Calculated properties

- GaN, N self-interstitial complexed with a B atom occupying a Ga lattice site, charge 0, spin 1/2, about Cs symmetry, nucleus: Ga with 5 N at 1.98 to 2.17 Å, 2.17 Å from the atom with the most spin: DD-PBE0 on HSE06 geometries CQ(⁶⁹Ga) 8.06 MHz, Voronoi atomic spin population ρ -0.001 electrons